Computed values

- Ag2BrCl (P4/mmm): RPBE (remark: doubtful: it includes the strain energy of another functional's geometry) ΔH$_{mix}$ relative to AgBr (Fm$\bar{3}$m) and AgCl (Fm$\bar{3}$m) 2.884 meV/atom